Calculated properties

hexagonal Ba5SrB2P2O6 in P-6m2 by r2SCAN (remark: doubtful) -> mh* (harmonic average over directions) 0.907 m0
NaCaLaBr6 in P3, -2.25% biaxial strain in the (11-20) plane by r2SCAN -> static relative permittivity 11.5
orthorhombic Ba-Cd-Au-Zn compound BaCdAu2Zn in F222 by vdW-DF -> near-Fermi-level density of states (DOS, window half-width ≈ 0.4 eV) 0.441 states/eV per atom
tetragonal hafnium tin oxide (HfSn3O8) in P-4m2, uniaxial ε_[001] = -1.5%, ε⊥ = 0 by DD-r2SCANH -> calculated min. direct gap 5.671 eV